PBEsol gives a neutral gallium-on-phosphorus antisite (Ga_P) (site 2 of 3) in Ga2Al2NP3 (P1, #1) (32-atom supercell, referenced to the pure elements) a formation energy of 2.64 eV.

LDA predicts that a neutral H interstitial in In4GaN5 (Imm2) (30-atom cell, from the pure elements) (remark: doubtful: it includes the strain energy of another functional's geometry) has a formation energy of 0.15 eV.

r2SCAN gives a neutral vacant platinum site (Vac_Pt) (next to 4 Ni and 8 Pt) in FePt2Ni (P4mm, #99) (32-atom supercell, referenced to the pure elements) a formation energy of 1.54 eV.

BEEF-vdW gives a neutral Pd vacancy (5-fold site) in La2Pd3InSn4 (P-4m2) (30-atom cell, from the pure elements) (remark: doubtful: it includes the strain energy of another functional's geometry) a formation energy of 0.67 eV.